Cl4 O1 Pa1 Rb1 (C2/m, no. 12) | r²SCAN+rVV10 | DOS effective mass md* of the conduction band 23 m_e | effective conduction band density of states (300 K) 2.7e+21 cm⁻³ | energy separation to the next conduction band 0.20 eV | hole effective mass mp* 1.9 m_e | valence band DOS mass 2.4 m_e | Nv at 300 K 9.1e+19 cm⁻³
LiNbO3 (Pbcm) | r2SCAN | DOS effective mass md* of the conduction band 3.5 m_e | effective conduction band density of states (300 K) 1.6e+20 cm⁻³ | energy separation to the next conduction band 0.00 eV | hole effective mass mp* 4.3 m_e | valence band DOS mass 7.9 m_e | Nv at 300 K 5.5e+20 cm⁻³
Mn1 O8 Rb1 Ru2 (P-1, no. 2) | r2SCAN | DOS effective mass md* of the conduction band 5.5 m_e | effective conduction band density of states (300 K) 3.3e+20 cm⁻³ | separation between the lowest conduction band and the next one of the same spin 0.07 eV | hole effective mass mp* 2.1 m_e | valence band DOS mass 6.0 m_e | Nv at 300 K 3.7e+20 cm⁻³
Ba2 Cd1 Se3 (Pnma, no. 62) | r²SCAN+rVV10 | DOS effective mass md* of the conduction band 0.28 m_e | effective conduction band density of states (300 K) 3.7e+18 cm⁻³ | energy separation to the next conduction band 0.06 eV | hole effective mass mp* 1.2 m_e | valence band DOS mass 1.4 m_e | Nv at 300 K 4.3e+19 cm⁻³
C13H13NOS (Pc, no. 7) | r²SCAN+rVV10 | DOS effective mass md* of the conduction band 2.6 m_e | effective conduction band density of states (300 K) 1.1e+20 cm⁻³ | energy separation to the next conduction band 0.12 eV | hole effective mass mp* 8.3 m_e | valence band DOS mass 6.8 m_e | Nv at 300 K 4.4e+20 cm⁻³
Cs2 Cu1 O4 Pd1 (Amm2, no. 38) | r2SCAN | DOS effective mass md* of the conduction band 10 m_e | effective conduction band density of states (300 K) 8.1e+20 cm⁻³ | separation between the lowest conduction band and the next one of the same spin 0.01 eV | hole effective mass mp* 20 m_e | valence band DOS mass 8.2 m_e | Nv at 300 K 5.9e+20 cm⁻³
K2NaMnCl6 (I4/m) | r²SCAN+U+rVV10 | DOS effective mass md* of the conduction band 5.2 m_e | effective conduction band density of states (300 K) 3e+20 cm⁻³ | ΔE from CBM to opposite-spin CBM 2.49 eV | hole effective mass mp* 3.0 m_e | valence band DOS mass 1.8 m_e | Nv at 300 K 6.3e+19 cm⁻³
Al1 As1 O4 (I4_1md, no. 109) | r2SCAN | DOS effective mass md* of the conduction band 0.35 m_e | effective conduction band density of states (300 K) 5.1e+18 cm⁻³ | energy separation to the next conduction band 2.83 eV | hole effective mass mp* 1.4 m_e | valence band DOS mass 1.4 m_e | Nv at 300 K 4.3e+19 cm⁻³
chalcopyrite ZnGeSb2 | r²SCAN+rVV10 | DOS effective mass md* of the conduction band 0.056 m_e | effective conduction band density of states (300 K) 3.4e+17 cm⁻³ | energy separation to the next conduction band 0.03 eV | hole effective mass mp* 0.24 m_e | valence band DOS mass 0.39 m_e | Nv at 300 K 6.1e+18 cm⁻³
KInGeO4 (P21/m) | r2SCAN | DOS effective mass md* of the conduction band 0.40 m_e | effective conduction band density of states (300 K) 6.4e+18 cm⁻³ | energy separation to the next conduction band 2.98 eV | hole effective mass mp* 2.3 m_e | valence band DOS mass 5.5 m_e | Nv at 300 K 3.2e+20 cm⁻³
ordered Mg0.5Zn0.5Te (P3m1, no. 156) | r²SCAN+rVV10 | DOS effective mass md* of the conduction band 0.15 m_e | effective conduction band density of states (300 K) 1.5e+18 cm⁻³ | energy separation to the next conduction band 1.53 eV | hole effective mass mp* 0.97 m_e | valence band DOS mass 1.6 m_e | Nv at 300 K 5.2e+19 cm⁻³
Fe4 Mg1 O16 P4 (P-1, no. 2) | r²SCAN+U | DOS effective mass md* of the conduction band 21 m_e | effective conduction band density of states (300 K) 2.4e+21 cm⁻³ | separation between the lowest conduction band and the next one of the same spin 0.07 eV | valence band DOS mass 19 m_e | Nv at 300 K 2.2e+21 cm⁻³ | energy offset ΔE to the next same-spin valence band 0.03 eV
Cu1 Ga2 O10 Se3 (Pmna, no. 53) | r2SCAN | DOS effective mass md* of the conduction band 9.0 m_e | effective conduction band density of states (300 K) 6.8e+20 cm⁻³ | separation between the lowest conduction band and the next one of the same spin 0.05 eV | hole effective mass mp* 4.4 m_e | valence band DOS mass 6.1 m_e | Nv at 300 K 3.8e+20 cm⁻³
Hf1 Mg1 O6 Sc2 (R3, no. 146) | r2SCAN | DOS effective mass md* of the conduction band 14 m_e | effective conduction band density of states (300 K) 1.3e+21 cm⁻³ | energy separation to the next conduction band 0.01 eV | hole effective mass mp* 6.3 m_e | valence band DOS mass 18 m_e | Nv at 300 K 1.9e+21 cm⁻³
CuC10N2H6Br6 (P-1, no. 2) | r²SCAN+rVV10 | DOS effective mass md* of the conduction band 7.1 m_e | effective conduction band density of states (300 K) 4.7e+20 cm⁻³ | separation between the lowest conduction band and the next one of the same spin 1.49 eV | ΔE from CBM to opposite-spin CBM 1.52 eV | hole effective mass mp* 25 m_e | valence band DOS mass 9.7 m_e
Cu2 Se4 Th1 Tl2 (C2/m, no. 12) | r²SCAN+rVV10 | DOS effective mass md* of the conduction band 1.5 m_e | effective conduction band density of states (300 K) 4.8e+19 cm⁻³ | energy separation to the next conduction band 0.53 eV | hole effective mass mp* 1.6 m_e | valence band DOS mass 2.4 m_e | Nv at 300 K 9.3e+19 cm⁻³
Cl2 Se2 (P2_1/c, no. 14) | r²SCAN+rVV10 | DOS effective mass md* of the conduction band 4.2 m_e | effective conduction band density of states (300 K) 2.1e+20 cm⁻³ | energy separation to the next conduction band 0.00 eV | hole effective mass mp* 3.8 m_e | valence band DOS mass 5.9 m_e | Nv at 300 K 3.6e+20 cm⁻³
CaLaFeCrO6 (Pc) | r²SCAN+U | DOS effective mass md* of the conduction band 12 m_e | effective conduction band density of states (300 K) 1e+21 cm⁻³ | separation between the lowest conduction band and the next one of the same spin 0.00 eV | hole effective mass mp* 4.7 m_e | valence band DOS mass 5.7 m_e | Nv at 300 K 3.4e+20 cm⁻³
As1 Cu2 Na1 Se4 (I-42m, no. 121) | r2SCAN | DOS effective mass md* of the conduction band 0.14 m_e | effective conduction band density of states (300 K) 1.3e+18 cm⁻³ | energy separation to the next conduction band 1.72 eV | hole effective mass mp* 0.77 m_e | valence band DOS mass 1.6 m_e | Nv at 300 K 4.9e+19 cm⁻³
Li2BaPH (Cmcm) | r2SCAN | DOS effective mass md* of the conduction band 0.50 m_e | effective conduction band density of states (300 K) 8.8e+18 cm⁻³ | energy separation to the next conduction band 0.34 eV | hole effective mass mp* 0.52 m_e | valence band DOS mass 0.87 m_e | Nv at 300 K 2e+19 cm⁻³
Nb1 P2 S8 (P-4n2, no. 118) | r2SCAN | DOS effective mass md* of the conduction band 3.3 m_e | effective conduction band density of states (300 K) 1.5e+20 cm⁻³ | energy separation to the next conduction band 0.07 eV | hole effective mass mp* 4.2 m_e | valence band DOS mass 6.4 m_e | Nv at 300 K 4e+20 cm⁻³
Br1 Cl2 I1 Sn1 Tl2 (I4mm, no. 107) | r²SCAN+rVV10 | DOS effective mass md* of the conduction band 2.3 m_e | effective conduction band density of states (300 K) 8.5e+19 cm⁻³ | energy separation to the next conduction band 0.00 eV | hole effective mass mp* 0.20 m_e | valence band DOS mass 0.53 m_e | Nv at 300 K 9.6e+18 cm⁻³
C2 Cs2 Cu1 O6 (Fdd2, no. 43) | r2SCAN | DOS effective mass md* of the conduction band 12 m_e | effective conduction band density of states (300 K) 1e+21 cm⁻³ | separation between the lowest conduction band and the next one of the same spin 2.91 eV | hole effective mass mp* 6.9 m_e | valence band DOS mass 7.9 m_e | Nv at 300 K 5.6e+20 cm⁻³
LiPbCrO4 (Imma) | r²SCAN+U | DOS effective mass md* of the conduction band 0.64 m_e | effective conduction band density of states (300 K) 1.3e+19 cm⁻³ | separation between the lowest conduction band and the next one of the same spin 1.15 eV | hole effective mass mp* 4.0 m_e | valence band DOS mass 9.3 m_e | Nv at 300 K 7.1e+20 cm⁻³